DFT results

a Σ11(113) grain boundary in Ir with P for its roomy atom by LDA (SIESTA, unrelaxed, minimal basis) -> specific resistance AR 0.364 fΩ m²